{"formula": "YNb2Al4", "sg": "I4/mmm", "case": "Ta substituting for Nb, 1 in 8", "xc": "HSE06", "substitution energy [eV]": 0.2}
{"formula": "Y3Cu3Sb4", "sg": "I-43d", "case": "antimony-site sulfur (S_Sb), 1 out of 16", "xc": "r2SCAN+SOC", "remark": "doubtful: it includes the strain energy of another functional's geometry", "substitution energy [eV]": -0.1}
{"formula": "ThIr2Ge2", "sg": "Cmme", "case": "germanium-site tin (Sn_Ge) (5-fold site), 1 out of 12", "xc": "PBEsol", "substitution energy [eV]": 1.0}
{"formula": "ordered Ga0.625Al0.375P0.125As0.875", "sg": "P1", "case": "arsenic-site selenium (Se_As) (site 6 of 7), 1 out of 14", "xc": "LDA", "remark": "doubtful: it includes the strain energy of another functional's geometry", "substitution energy [eV]": 0.4}
{"formula": "TiSi3TaC5", "sg": "P3m1", "case": "tantalum-site molybdenum (Mo_Ta), 1 out of 4", "xc": "r²SCAN", "substitution energy [eV]": 0.9}
{"formula": "Ga2AlAs3", "sg": "R3", "case": "aluminum-site germanium (Ge_Al) (site 1 of 2), 1 out of 8", "xc": "LDA", "remark": "doubtful: it includes the strain energy of another functional's geometry", "substitution energy [eV]": 1.7}
{"formula": "scheelite-type ZrSiO4", "case": "zirconium-site antimony (Sb_Zr), 1 out of 4", "xc": "BLYP", "remark": "doubtful: it includes the strain energy of another functional's geometry", "substitution energy [eV]": 8.4}
{"formula": "AlB2", "sg": "P6/mmm", "case": "As substituting for Al, 1 in 18", "xc": "PBEsol", "remark": "doubtful", "substitution energy [eV]": 3.0}
{"formula": "6H-BaTiO3", "case": "oxygen-site sulfur (S_O) (site 1 of 2), 1 out of 18", "xc": "SevenNet-l3i5 (machine-learned potential)", "substitution energy [eV]": 3.3}
{"formula": "WSe6ICl6", "sg": "P-1", "case": "selenium-site sulfur (S_Se) (site 3 of 3), 1 out of 12", "xc": "rVV10", "substitution energy [eV]": -0.1}
{"formula": "CdZn5S3Se3", "sg": "Cm", "case": "zinc-site aluminum (Al_Zn) (site 3 of 5), 1 out of 15", "xc": "r²SCAN", "substitution energy [eV]": 1.1}
{"formula": "LaPdZn11", "sg": "P-1", "case": "In substituting for Zn (next to 1 Pd and 9 Zn), 1 in 22", "xc": "r²SCAN", "substitution energy [eV]": 0.2}
{"formula": "Chevrel-phase Mo6BiSe8", "case": "molybdenum-site tungsten (W_Mo), 1 out of 12", "xc": "HSE06", "remark": "doubtful: the cells may differ in a second way, such as a distortion that only some of them made, so their differences needn't come from the stated change", "substitution energy [eV]": 0.5}
{"formula": "AlSb", "sg": "F-43m", "case": "aluminum-site iron (Fe_Al), 1 out of 27", "xc": "HSE06", "remark": "doubtful", "substitution energy [eV]": 1.6}
{"formula": "WK3O3F3", "sg": "R3", "case": "Rb replacing K (site 2 of 3), substitution level 1/12", "xc": "vdW-DF3-opt1", "remark": "doubtful: it includes the strain energy of another functional's geometry", "substitution energy [eV]": 0.2}
{"formula": "Ta5B2P", "sg": "Fmmm", "case": "tantalum-site cobalt (Co_Ta) (4-fold site), 1 out of 20", "xc": "r2SCAN+rVV10", "substitution energy [eV]": 0.7}
{"formula": "In3Ga2AlSb6", "sg": "P-4m2", "case": "B substituting for Ga, 1 in 4", "xc": "mBEEF", "remark": "doubtful: it includes the strain energy of another functional's geometry", "substitution energy [eV]": 2.1}
{"formula": "ordered GeS0.2Se0.6Te0.2", "sg": "R3m", "case": "germanium-site tin (Sn_Ge) (next to 3 S), 1 out of 20", "xc": "PET-MAD-S 1.6 (machine-learned potential)", "substitution energy [eV]": -0.6}
{"formula": "MgPb3Sn2Te6", "sg": "P-1", "case": "tellurium-site sulfur (S_Te) (next to 3 Pb and 3 Sn), 1 out of 18", "xc": "PBEsol", "substitution energy [eV]": -0.2}
{"formula": "BiSb2GaSe6", "case": "gallium-site cadmium (Cd_Ga) in a sheet, 1 out of 4", "xc": "MACE-MPA-0 (machine-learned potential)", "substitution energy [eV]": 0.2}
{"formula": "LaRh2NiB", "sg": "P2/m", "case": "Co substituting for Ni, 1 in 6", "xc": "HSE06", "remark": "doubtful: it includes the strain energy of another functional's geometry", "substitution energy [eV]": 0.9}
{"formula": "A15 Nb3Ge", "sg": "Pm-3n", "case": "Na substituting for Nb, 1 in 24", "xc": "r²SCAN", "substitution energy [eV]": 2.1}
{"formula": "Ni3In", "sg": "P63/mmc", "case": "Pd substituting for Ni, 1 in 18", "xc": "MACE-MPA-0 (machine-learned potential)", "substitution energy [eV]": -0.3}
{"formula": "TiWMn4", "sg": "F-43m", "case": "titanium-site zirconium (Zr_Ti), 1 out of 4", "xc": "AM05", "remark": "doubtful: it includes the strain energy of another functional's geometry", "substitution energy [eV]": 0.5}
{"formula": "SrZn2P2", "sg": "P-3m1", "case": "zinc-site copper (Cu_Zn), 1 out of 12", "xc": "PET-OMat-S (machine-learned potential)", "substitution energy [eV]": 0.6}
{"formula": "Mg6RhAg", "sg": "C2/m", "case": "magnesium-site indium (In_Mg) (13-fold site), 1 out of 24", "xc": "PBEsol", "substitution energy [eV]": -0.1}
{"formula": "BaHf3N4", "sg": "P63/mmc", "case": "hafnium-site titanium (Ti_Hf) (site 2 of 2), 1 out of 18", "xc": "PBEsol", "substitution energy [eV]": 0.6}
{"formula": "LaY2Ni4Zn2", "sg": "C2/m", "case": "lanthanum-site gadolinium (Gd_La), 1 out of 4", "xc": "MACE-MPA-0 (machine-learned potential)", "substitution energy [eV]": 0.0}
{"formula": "BaCrS2", "sg": "P4/nmm", "case": "barium-site yttrium (Y_Ba), 1 out of 8", "xc": "mBEEF", "remark": "doubtful: it includes the strain energy of another functional's geometry", "substitution energy [eV]": 1.0}
{"formula": "M-type LuTaO4", "sg": "C2/c", "case": "tantalum-site nickel (Ni_Ta), 1 out of 4", "xc": "PBEsol", "substitution energy [eV]": 10.3}
{"formula": "ordered Hg0.25Zn0.75Se", "sg": "P3m1", "case": "mercury-site lithium (Li_Hg), 1 out of 4", "xc": "optPBE-vdW", "remark": "doubtful: it includes the strain energy of another functional's geometry", "substitution energy [eV]": -1.7}
{"formula": "YScB4", "sg": "P6/mmm", "case": "yttrium-site calcium (Ca_Y), 1 out of 9", "xc": "HSE06", "substitution energy [eV]": 1.6}